| Formula | Space group | Case | Theory | Remark | Result |
|---|---|---|---|---|---|
| Ti2InAl | P4/mmm, #123 | (100) biaxial strain, ε = +0.8% | DFT-r2SCAN | - | c lattice constant 8.410 Å; ρ_calc 5.574 g/cc; mean nearest-neighbor separation 2.834 Å; shortest In–X distance (X in the first shell) 2.883 Å; maximum first-shell bond length around indium 3.062 Å; strain perpendicular to the (100) plane -0.434 % |
| AlHf2NbO8 | I-4m2, #119 | (001) biaxial strain, ε = -0.8% | DD-RSH-CAM | - | calculated band gap E_g 5.25 eV |
| Cs2SnBrCl3I2 | Cm, #8 | - | DFT-HSE06 | - | calculated band gap E_g 2.27 eV |
| Cd2Hg3ZnS6 | Cm, #8 | P = 2 GPa | MACE-MPA-0+D3(BJ) (machine-learned potential) | - | atomic volume 23.8 Å³ per atom |
| Rh7Zn | Fm-3m, #225 | - | GFN1-xTB (tight binding) | - | longitudinal wave velocity of the polycrystalline aggregate 4.986 km s⁻¹; v_t (polycrystal) 2.744 km s⁻¹; θ_D from the mean sound velocity 377.4 K |
| Hf3B2 | P4/mbm, #127 | - | OFR2 | - | atomic volume 14.3 Å³ per atom |
| CuPbS3 | P21/m, #11 | - | r²SCAN+rVV10 | doubtful: the cell's symmetry or starting geometry may have kept it from a lower structure | ΔE_f -0.20 eV/atom |
| NbAs | I41md, #109 | +3.38% shear, axes [001] and [110] | DFT-r2SCAN | - | strain energy per atom 5.106 meV per atom; shear stress component 2.838 GPa |
| C4F6 | R-3m, #166 | P = 6 GPa | DFT (LDA) | - | atomic volume 9.9 Å³ per atom |
| Ni3Au | Pm-3m, #221 | - | EAM (force field) | - | minimum optical phonon frequency ω_min at the Γ point (imaginary modes negative) 132.6 cm^-1 |
| WPt4Ag3 | I4/mmm, #139 | - | DFT-r2SCAN | - | atomic volume 16.0 Å³ per atom |
| Ag2TeI6 | R-3, #148 | - | optB88-vdW | - | atomic volume 37.4 Å³ per atom |